Calculated properties

Task: estimate the r2SCAN+rVV10 result for trigonal Mg$_4$Ta$_2$O$_9$(0001) on top of monoclinic La$_2$SiO$_5$(010).
Answer: interfacial work of separation 1.15 J m⁻², smallest cross-interface atomic separation 1.87 Å and interfacial dipole -0.289 eV

Task: estimate the r2SCAN+rVV10 with HSE06 band edges result for cubic BaSe(100) deposited on cubic ZnTe(110).
Answer: hole barrier from BaSe into ZnTe -0.694 eV and electron barrier from ZnTe into BaSe -0.0601 eV